DFT results

When titanium diffusion along the Σ11 (113)[1-10] symmetric tilt grain boundary in face-centered cubic rhodium is calculated with DFT-r2SCAN (remark: this method missed its lab check), the segregation energy from its most stable site in bulk Rh (negative if bound) is -0.05 eV.